Calculated properties

We ran rev-vdW-DF2 on the reaction MoOCl3(g) + 8/3 SiH(CH3)3(g) → Mo(s) + 7/3 SiCl(CH3)3(g) + 1/3 SiCl2(g) + CO(g) + 17/6 H2(g) (remark: this method missed its lab check, putting depositions too far uphill) and found that its electronic energy change of the reaction, ΔE is 0.48 eV, its thermodynamic driving force as ΔG of reaction at 200 °C, each gas at 1 bar is -1.32 eV, its thermodynamic driving force as ΔG of reaction at 300 °C, each gas at 1 bar is -1.62 eV and its thermodynamic driving force as ΔG of reaction at 400 °C, each gas at 1 bar is -1.92 eV.